transition-state theory on rev-vdW-DF2//r2SCAN+rVV10 predicts that tris(dimethylamino)silane adsorbed on bare Ru(0001) (1.01 nm² cell) (remark: this method missed its lab check on desorption) has a Arrhenius activation energy of molecular desorption (250 °C) of 1.56 eV, a log10 of the rate constant of molecular desorption in s⁻¹ (150 °C) of 3.0, a log10 of the rate constant of molecular desorption in s⁻¹ (250 °C) of 6.6, a log10 of the rate constant of molecular desorption in s⁻¹ (350 °C) of 9.0 and a log10 of the rate constant of molecular desorption in s⁻¹ (450 °C) of 10.7. transition-state theory on HSE06-D3(BJ)//r2SCAN+rVV10 predicts that (cyclopentadienyl)tris(dimethylamido)hafnium adsorbed on a full inhibitor layer of ethanethiol (bound by EtSH + OH* → C2H5S* + H2O; 3.3 per nm²) on amorphous HfO₂ with 6.7 OH per 100 Å² of surface (in-plane cell area 1.19 nm²) (remark: not checked against measurements; one patch of a glass that a learned potential made; with estimated vibrations) has a Arrhenius activation energy of molecular desorption (250 °C) of 0.89 eV, a log10 of the rate constant of molecular desorption in s⁻¹ (150 °C) of 8.4, a log10 of the rate constant of molecular desorption in s⁻¹ (250 °C) of 10.5 and a log10 of the rate constant of molecular desorption in s⁻¹ (350 °C) of 11.9. transition-state theory on optB88-vdW//r2SCAN+rVV10 gives trimethylindium adsorbed on amorphous Al₂O₃ with 7.2 OH per 100 Å² of surface (in-plane cell area 1.11 nm²) (remark: not checked against measurements; includes a surface proton's move; one patch of a glass that a learned potential made; the slab has a lower form) a Arrhenius activation energy of molecular desorption (250 °C) of 1.11 eV, a log10 of the rate constant of molecular desorption in s⁻¹ (150 °C) of 4.8, a log10 of the rate constant of molecular desorption in s⁻¹ (250 °C) of 7.3, a log10 of the rate constant of molecular desorption in s⁻¹ (350 °C) of 9.0 and a log10 of the rate constant of molecular desorption in s⁻¹ (450 °C) of 10.2. transition-state theory on optB88-vdW//r2SCAN+rVV10 predicts that HfI4 adsorbed on a full inhibitor layer of acetic acid (bound by AcOH + NH2* → C2H3O2* + NH3; 4.3 per nm²) on a-Si₃N₄ surface bearing 4.3 NH₂ groups and 4.3 NH groups per nm² (in-plane cell area 1.16 nm²) (remark: not checked against measurements; one patch of a glass that a learned potential made; the slab has a lower form; with estimated vibrations) has a Arrhenius activation energy of molecular desorption (250 °C) of 1.36 eV, a log10 of the rate constant of molecular desorption in s⁻¹ (150 °C) of 3.0, a log10 of the rate constant of molecular desorption in s⁻¹ (250 °C) of 6.1 and a log10 of the rate constant of molecular desorption in s⁻¹ (350 °C) of 8.2. transition-state theory on ωB97M-V//r2SCAN+rVV10 predicts that bis(acetylacetonato)dicarbonylruthenium adsorbed on a full inhibitor layer of bis(dimethylamino)dimethylsilane (bound by SiMe2(NMe2)2 + H* → SiC4H12N* + C2H7N; 0.7 per nm²) on methylated amorphous SiO2 (a model of SiOCH), with 2.8 Si-CH3 and 1.4 OH per nm² (1.45 nm² cell) (remark: not checked against measurements; one patch of a glass that a learned potential made; the slab may have a lower form; with estimated vibrations) has a Arrhenius activation energy of molecular desorption (250 °C) of 0.78 eV, a log10 of the rate constant of molecular desorption in s⁻¹ (150 °C) of 9.4, a log10 of the rate constant of molecular desorption in s⁻¹ (250 °C) of 11.2 and a log10 of the rate constant of molecular desorption in s⁻¹ (350 °C) of 12.4. transition-state theory on HSE06-D3(BJ)//r2SCAN+rVV10 gives HfCl4 adsorbed on a full inhibitor layer of bis(dimethylamino)dimethylsilane (bound by SiMe2(NMe2)2 + H* → SiC4H12N* + C2H7N; 2.0 per nm²), less one molecule per cell, on amorphous TiO₂ with 4.1 OH per 100 Å² of surface (in-plane cell area 1.46 nm²) (remark: not checked against measurements; one patch of a glass that a learned potential made; with estimated vibrations) a Arrhenius activation energy of molecular desorption (250 °C) of 2.05 eV, a log10 of the rate constant of molecular desorption in s⁻¹ (150 °C) of -6.6, a log10 of the rate constant of molecular desorption in s⁻¹ (250 °C) of -1.9 and a log10 of the rate constant of molecular desorption in s⁻¹ (350 °C) of 1.2. transition-state theory on optB88-vdW//r2SCAN+rVV10 predicts that HfCl4 adsorbed on a full inhibitor layer of butanethiol (bound by BuSH → C4H9S* + H*; 2.5 per nm²), less one molecule per cell, on clean TiC(100) (in-plane cell area 1.21 nm²) (remark: not checked against measurements; with estimated vibrations) has a Arrhenius activation energy of molecular desorption (250 °C) of 2.80 eV, a log10 of the rate constant of molecular desorption in s⁻¹ (150 °C) of -15.6, a log10 of the rate constant of molecular desorption in s⁻¹ (250 °C) of -9.2 and a log10 of the rate constant of molecular desorption in s⁻¹ (350 °C) of -4.9. transition-state theory on rev-vdW-DF2//r2SCAN+rVV10 gives MoO2Cl2 adsorbed on a full inhibitor layer of aniline (bound by aniline → aniline*; 1.8 per nm²) on clean Pt(111) (in-plane cell area 1.67 nm²) (remark: not checked against measurements; with estimated vibrations) a Arrhenius activation energy of molecular desorption (400 °C) of 1.03 eV, a log10 of the rate constant of molecular desorption in s⁻¹ (250 °C) of 7.4, a log10 of the rate constant of molecular desorption in s⁻¹ (400 °C) of 9.7 and a log10 of the rate constant of molecular desorption in s⁻¹ (550 °C) of 11.1. transition-state theory on rev-vdW-DF2//r2SCAN+rVV10 predicts that bis(ethylcyclopentadienyl)ruthenium adsorbed on a full inhibitor layer of bis(dimethylamino)dimethylsilane (bound by SiMe2(NMe2)2 → SiC6H17N2* + ½ H2; 2.0 per nm²) on clean Mo(110) (in-plane cell area 1.54 nm²) (remark: not checked against measurements; with estimated vibrations) has a Arrhenius activation energy of molecular desorption (250 °C) of 0.57 eV, a log10 of the rate constant of molecular desorption in s⁻¹ (150 °C) of 11.4 and a log10 of the rate constant of molecular desorption in s⁻¹ (250 °C) of 12.8. transition-state theory on rev-vdW-DF2//r2SCAN+rVV10 gives isopropanol adsorbed on clean W(110) (in-plane cell area 1.13 nm²) (remark: this method missed its lab check on desorption) a Arrhenius activation energy of molecular desorption (250 °C) of 0.94 eV, a log10 of the rate constant of molecular desorption in s⁻¹ (150 °C) of 5.1, a log10 of the rate constant of molecular desorption in s⁻¹ (250 °C) of 7.3, a log10 of the rate constant of molecular desorption in s⁻¹ (350 °C) of 8.7 and a log10 of the rate constant of molecular desorption in s⁻¹ (450 °C) of 9.7. transition-state theory on r2SCAN+rVV10 gives bis(ethylcyclopentadienyl)ruthenium adsorbed on a full inhibitor layer of 1,2,4-triazole (bound by triazole → C2H2N3* + ½ H2; 5.6 per nm²), less one molecule per cell, on clean TiN(100) (in-plane cell area 1.78 nm²) (remark: not checked against measurements; with estimated vibrations) a Arrhenius activation energy of molecular desorption (250 °C) of 0.81 eV, a log10 of the prefactor of molecular desorption in s⁻¹ (250 °C) of 18.2, a log10 of the rate constant of molecular desorption in s⁻¹ (150 °C) of 8.6, a log10 of the rate constant of molecular desorption in s⁻¹ (250 °C) of 10.5 and a log10 of the rate constant of molecular desorption in s⁻¹ (350 °C) of 11.7. transition-state theory on rev-vdW-DF2//r2SCAN+rVV10 predicts that butanal adsorbed on amorphous MoO₃ with 4.1 × 10¹⁴ OH/cm² (model of Mo native oxide) (in-plane cell area 1.46 nm²) (remark: not checked against measurements; one patch of a glass that a learned potential made) has a Arrhenius activation energy of molecular desorption (250 °C) of 0.85 eV, a log10 of the rate constant of molecular desorption in s⁻¹ (150 °C) of 7.4, a log10 of the rate constant of molecular desorption in s⁻¹ (250 °C) of 9.3, a log10 of the rate constant of molecular desorption in s⁻¹ (350 °C) of 10.6 and a log10 of the rate constant of molecular desorption in s⁻¹ (450 °C) of 11.5. transition-state theory on optB88-vdW//r2SCAN+rVV10 predicts that tricarbonyl(trimethylenemethane)ruthenium adsorbed on a full inhibitor layer of pyridine (bound by pyridine → C5H4N* + H*; 3.8 per nm²), less one molecule per cell, on clean (001) surface of C54-type TiSi₂ (in-plane cell area 1.57 nm²) (remark: not checked against measurements; the slab has a lower form; with estimated vibrations) has a Arrhenius activation energy of molecular desorption (250 °C) of 0.72 eV, a log10 of the rate constant of molecular desorption in s⁻¹ (150 °C) of 9.0, a log10 of the rate constant of molecular desorption in s⁻¹ (250 °C) of 10.7 and a log10 of the rate constant of molecular desorption in s⁻¹ (350 °C) of 11.7. transition-state theory on rev-vdW-DF2//r2SCAN+rVV10 predicts that tetrakis(ethylmethylamido)hafnium adsorbed on clean Cu(111) (in-plane cell area 1.48 nm²) (remark: this method missed its lab check on desorption) has a Arrhenius activation energy of molecular desorption (250 °C) of 1.24 eV, a log10 of the rate constant of molecular desorption in s⁻¹ (150 °C) of 6.9, a log10 of the rate constant of molecular desorption in s⁻¹ (250 °C) of 9.7, a log10 of the rate constant of molecular desorption in s⁻¹ (350 °C) of 11.6 and a log10 of the rate constant of molecular desorption in s⁻¹ (450 °C) of 13.0. transition-state theory on rev-vdW-DF2//r2SCAN+rVV10 gives (1-ethyl-1,4-cyclohexadiene)(ethylbenzene)ruthenium adsorbed on Cu₂O(100) slab with 5.6 bridge-bonded OH per nm² (native Cu oxide model) (in-plane cell area 1.43 nm²) (remark: not checked against measurements; crowded by its periodic images) a Arrhenius activation energy of molecular desorption (250 °C) of 0.81 eV, a log10 of the rate constant of molecular desorption in s⁻¹ (150 °C) of 9.0, a log10 of the rate constant of molecular desorption in s⁻¹ (250 °C) of 10.9, a log10 of the rate constant of molecular desorption in s⁻¹ (350 °C) of 12.1 and a log10 of the rate constant of molecular desorption in s⁻¹ (450 °C) of 13.0.